When Mg2CdN2 (110) (I4/mmm, no. 139) (8.8 Å slab) is calculated with HSE03, the calculated E_g (direct) is 1.207 eV.